Calculated properties

Q: What does the study of a defect in HSE06 (with r2SCAN's lattice and size correction) give for interstitial Mg in TiSn4O10 [P-1]?
A: The defect's deepest level by HSE06, from the nearer band edge is 0.56 eV.

Q: What does r2SCAN meta-GGA give for hexagonal Zr$_{6}$CuBi$_{2}$ (10-10) [P-62m]?
A: The work function is 3.79 eV.

Task: estimate the r2SCAN meta-GGA result for triclinic Ag$_{16}$Cd$_{7}$MoSi$_{8}$O$_{32}$ [P1].
Answer: shear modulus 13 GPa and Young's modulus 38 GPa

Q: What does r2SCAN+D4 give for rhombohedral GeTe (01-15)?
A: The surface energy is 0.34 J/m2.

Task: estimate the r2SCAN meta-GGA result for NiF3 [R-3].
Answer: energy of formation -1.95 eV/atom

Q: What does HSE06 with spin-orbit coupling where it matters, at 300 K give for CdAl4Sb4S [I-4]?
A: The density-of-states mass of the holes in HSE06 is 0.69 mₑ.

Q: What does RPBE give for tetragonal TaFePt$_{2}$ (112) [I4/mmm]?
A: The adsorption energy of CO by RPBE is -1.314 eV.

Task: estimate the r2SCAN meta-GGA result for tetragonal Mg$_{36}$RuIr$_{17}$ [P4/mmm].
Answer: density 7.91 g/cm³, energy above competing phases 29 meV/atom, cohesive energy 3.83 eV/atom and states at Fermi level 0.30 per eV per atom

Q: What does the study of a defect (r2SCAN, against HSE06's band edges) give for N replacing S (NS) in cubic Mg$_{3}$HgS$_{4}$ [P-43m]?
A: The defect's formation energy in mid-gap, under the growth that favours it is 3.73 eV.

Task: estimate the G0W0@r2SCAN, before the exciton result for β-Tl$_{2}$TeO$_{3}$.
Answer: calculated band gap by G0W0, before the exciton 3.67 eV

Q: What does r2SCAN meta-GGA give for orthorhombic HgZn$_{4}$Se$_{4}$S [Imm2]?
A: The shear modulus is 27 GPa and the Young's modulus is 70 GPa.

Task: estimate the r2SCAN+rVV10 result for trigonal Mo$_{32}$OS$_{63}$ [P3m1].
Answer: energy of formation -1.00 eV/atom